Calculations on Ti₄FeC₂N₃ (R3m) with PBEsol yield a density of states within about 0.2 eV of the Fermi level of 0.215 states/eV per atom.